Calculated properties

The (001) surface of AuCuFe2Bi2 [P-4m2, no. 115] (15.2 Å slab) was studied in PBE, where its magnetization M equals 0.87 μB/atom.